With r2SCAN+rVV10, we obtain for a polar o-phase (Pca21) HfO2 (100) film with 6 layers of metal ions and vacuum on both sides (polar axis [001], NH3-covered surfaces (2 NH3/25 Å² each)) (remark: not checked against measurements; the bare film is only metastable; it may have no barrier to the lower form; sensitive to the arrangement of H; only metastable) an ionisation potential shift relative to the clean slab (measured from the bulk valence band maximum, averaged over the two faces) of -3.77 eV.
Calculations on a free-standing Hf0.5Zr0.5O2 slab (parent phase: antipolar orthorhombic Pbca, orientation: (100), cation layers: 6) (1 HCl adsorbed on each side of the slab per 27 Å² cell, Hf and Zr on alternating planes, indexed to a 10.0 × 5.2 × 5.1 Å bulk cell) with HSE06 on r2SCAN+rVV10 geometries (remark: not checked against measurements; the bare film is only metastable; sensitive to the arrangement of H) yield an ionisation potential shift relative to the clean slab (measured from the bulk valence band maximum, averaged over the two faces) of 0.55 eV.
With HSE06 on r2SCAN+rVV10 geometries, we obtain for an unsupported 8-cation-layer ZrO2 (110) slab cleaved from the tetragonal P42/nmc phase (2 adsorbed H2O per face per 26 Å² surface unit cell, indices based on a 3.6 × 3.6 × 5.2 Å unit cell) (remark: not checked against measurements; the bare film is only metastable; sensitive to the arrangement of H) an ionisation potential shift relative to the clean slab (measured from the bulk valence band maximum, averaged over the two faces) of -2.08 eV.